First-principles data

Crystal; Case; Functional; Remark; Trap charge state in equilibrium with E_F at E_v of 4H-SiC [e]; Equilibrium charge state at E_F = E_C in 4H-SiC [e]
Al on Si's site near the interface of SiO2 on the polar faces of 4H-SiC; 5.9 Å into the 4H-SiC from interface 1, the Si face, (0001), of 4H-SiC against SiO2, at a site bonded to 4 C; r2SCAN; "one site in one model; shallow levels aren't counted"; 0.00; -1